First-principles data

* wurtzite AlN [P63mc], Si on Al's site next to a vacancy of N, charge +1, Cs symmetry: r2SCAN average distance between the defect Si atom and 3 neighboring N atoms 1.798 Å, total magnetic moment (spin contribution) 1 Bohr magnetons